Calculated properties

Calculations on tetragonal P42/nmc Hf0.5Zr0.5O2 with Zn and W substituting 6.25% and 6.25% of the cations, respectively (stress-free, Hf14Zr14Zn2W2O64 SQS supercell, one configuration) with PBEsol (remark: the same calculation in r2SCAN+rVV10 missed its lab check; the tetragonal cell has distorted in this method) yield an energy relative to the polar orthorhombic Pca2_1 phase of 23.1 meV per formula unit. With LDA, we obtain for tetragonal ZrO2 (P42/nmc) doped with nitrogen on 3.12% of the anion sites, charge-balanced by oxygen vacancies on 1.56% of the O sites (pseudomorphic to the polar phase's (001) plane biaxially strained by 0%, adopting its own minimum-energy orientation, Zr32O61N2 cell) (remark: the same calculation in r2SCAN+rVV10 missed its lab check) a relative energy (polar Pca2_1 film = 0) of 9.1 meV per formula unit.